Simulation summary

BaMgP2O7 (P21/c), at 300 K by r²SCAN => phonon frequency at which cumulative κ_lat reaches 90% of the total 194 1/cm
ordered Mg0.2Zn0.8Se (P3m1), conduction electrons by r²SCAN with spin–orbit coupling => S at carrier concentration 1e+18 cm⁻³ and T = 300 K -247 μV/K, S at carrier concentration 1e+19 cm⁻³ and T = 300 K -86 μV/K, S at carrier concentration 1e+20 cm⁻³ and T = 300 K -25 μV/K
InMg2N (Cmcm) by r²SCAN => luminous transmittance of a 10 nm thick film 24 %
MnGa2Br6 (C2/c) by r²SCAN with spin–orbit coupling => Mn orbital magnetic moment (spin quantization axis along b) 0.015 μ_B, μ_orb of Mn (spins ∥ [1 0 0.31]) 0.012 μ_B
Mo3WTe2Se6 (P3m1), hole transport by r²SCAN with spin–orbit coupling (remark: The undoped crystal's own electrons and holes change the coefficient by 10 μV/K or more up to 10¹⁸ per cm³ at 600 K and up to 10²⁰ at 900 K, and the second set's often at heavier doping and lower temperature too. Those values, of which some even have their sign reversed, hang on the gap, and on giving electrons and holes the same relaxation time. r2SCAN usually makes a gap too narrow. HSE06 gives these bands a gap of 0.83 eV) => S at carrier concentration 1e+21 cm⁻³ and T = 300 K 32 μV/K
PtPdSr2 (P21/m) by r²SCAN => Pt-site V_zz 18.1 ×10²¹ V/m², η_Q(Pt) 0.41
SrF3 (Cmcm) by r²SCAN shifted to the HSE06 gap => η_max of an ideal 0.5 μm thick solar cell (direct transitions only) 4.0 %
GaZnON (Pca21), oxygen antisite on the nitrogen site, in equilibrium with the host's decomposition products by r²SCAN with HSE06 band edges => formation energy with the Fermi level at midgap -0.69 eV
InIr2Ta2 (P4/mbm) by r²SCAN => η_Q(Ta) 0.13, Ir-site V_zz -12.9 ×10²¹ V/m², η_Q(Ir) 0.67
FeHfP (Pnma) by r²SCAN => energy of the lowest competing magnetic order relative to the lowest altermagnetic order 25 meV per magnetic atom
cubic ZrP2O7 (Pa-3), hole transport by r²SCAN with spin–orbit coupling (remark: The holes are so heavy that they may hop rather than move in bands, which the calculation assumes) => maximum S²σ/τ at room temperature 9.6 ×10¹⁰ W/(m K² s), maximum S²σ/τ at 600 K 9.2 ×10¹⁰ W/(m K² s), maximum S²σ/τ at 900 K 9.8 ×10¹⁰ W/(m K² s)
Ni2IrS4 (Imma), 193Ir Mössbauer spectrum by r²SCAN => Ir Mössbauer ΔE_Q -1.68 mm/s, Ir-site V_zz -10.9 ×10²¹ V/m², η_Q(Ir) 0.09
Al0.5625Ga0.4375N/In0.3125Al0.6875N heterojunction on a (0001) GaN substrate by HSE06 with spin–orbit coupling (remark: this method failed a lab check: barrier for holes) => VBM of Al0.5625Ga0.4375N relative to In0.3125Al0.6875N -0.130 eV
1L-ZrS3/antimony(01-12) by r²SCAN+rVV10 => vertical separation d_z at the interface 3.389 angstrom, vacuum level (VL) shift due to the added sheet 0.587 eV
AlPtIrMn (I-4m2) by r²SCAN with spin–orbit coupling => manganese orbital moment m_orb for S ∥ c 0.053 μ_B, Mn orbital magnetic moment (spin quantization axis along a) 0.040 μ_B
Ag5Pt2La4 (P2/m) by r²SCAN => Pt-site V_zz 29.3 ×10²¹ V/m², η_Q(Pt) 0.70
IrCoFe6 (P4/mmm) by r²SCAN with spin–orbit coupling => iridium orbital moment m_orb for S ∥ c 0.087 μ_B, Ir orbital magnetic moment (spin quantization axis along a) 0.070 μ_B
Sn2Fe3Ge (P6/mmm) by r²SCAN with spin–orbit coupling => iron orbital moment m_orb for S ∥ c 0.060 μ_B, tin orbital moment m_orb for S ∥ c 0.004 μ_B, germanium orbital moment m_orb for S ∥ c -0.001 μ_B, Fe orbital magnetic moment (spin quantization axis along a) 0.065 μ_B, Sn orbital magnetic moment (spin quantization axis along a) 0.000 μ_B, Ge orbital magnetic moment (spin quantization axis along a) 0.004 μ_B
HfRhSr2O6 (C2/m) by r²SCAN => spin wave stiffness parameter D_sw 672 meV Å², A_ex 2.1 pJ/m
Cu2La2O2SeS (P4mm) by GW (G₀W₀@r²SCAN) => calculated direct band gap 2.92 eV, calculated electronic band gap E_g with SOC included 2.89 eV, calculated minimum vertical band gap in the presence of SOC 2.89 eV
PaIn2CaTe4 (P2/m) by r²SCAN+rVV10 => cohesive energy of the solid 3.97 eV/atom, crystallographic density D_x 6.09 g/cm3
Cd2AgCe (Fm-3m) by r²SCAN => ⟨q_Bader⟩(Ce) 1.30 e, ⟨q_Bader⟩(Ag) -0.54 e, ⟨q_Bader⟩(Cd) -0.38 e
Ga2SrO4 (P21), vanadium-on-gallium substitution, 2a site (0.22, 0.67, 0.72), most favorable growth conditions for the defect by r²SCAN with HSE06 band edges (remark: further charges may be stable) => formation energy with the Fermi level at midgap -0.52 eV
Bi2InAu2 (P63/mmc), 197Au Mössbauer parameters by r²SCAN+rVV10 => Au Mössbauer ΔE_Q -0.83 mm/s, Au-site V_zz -7.80 ×10²¹ V/m², η_Q(Au) 0.00
Ca4NiO6 (R-3c), holes by HSE06 with spin–orbit coupling (remark: The holes are so heavy that they may hop rather than move in bands, which the calculation assumes) => S at carrier concentration 1e+18 cm⁻³ and T = 600 K 836 μV/K, S at carrier concentration 1e+19 cm⁻³ and T = 600 K 637 μV/K, S at carrier concentration 1e+20 cm⁻³ and T = 600 K 439 μV/K, S at carrier concentration 1e+21 cm⁻³ and T = 600 K 241 μV/K
tugtupite (AlBeNa4Si4O12Cl) by r²SCAN => √⟨u²⟩ per Cartesian component for Na at 0 K 0.068 angstrom, √⟨u²⟩ per Cartesian component for Be at 0 K 0.059 angstrom, √⟨u²⟩ per Cartesian component for Al at 0 K 0.044 angstrom, √⟨u²⟩ per Cartesian component for Si at 0 K 0.041 angstrom, √⟨u²⟩ per Cartesian component for O at 0 K 0.059 angstrom, √⟨u²⟩ per Cartesian component for Cl at 0 K 0.067 angstrom
pyrite FeS2, r2SCAN-optimized structure by G₀W₀@PBE => calculated band gap E_g 0.8 eV
FeTa3Zr2 (P63/mmc) by r²SCAN with spin–orbit coupling => MAE density -1.72 MJ/m³, magnetic anisotropy energy (MAE) -1.2 meV per magnetic atom
half-Heusler PtTbSb, antimony vacancy by HSE06 (remark: 4f levels left out) => donor level (+1/0) above E_v 0.23 eV, donor level (+1/0) below E_c 0.58 eV, acceptor level (0/−1) above E_v 0.47 eV, acceptor level (0/−1) below E_c 0.35 eV
chromium(110)/lithium niobate-type lithium tantalate (11−20) by r²SCAN+rVV10 with HSE06 band edges => n-type SBH 0.81 eV
Re3Fe/amorphous silica by r²SCAN (remark: a learned potential made the glass) => rigid work of separation 1.384 J/m²
Rh2LaP2 (P4/nmm) by r²SCAN => spectral extent of optical hyperbolicity 0.00 eV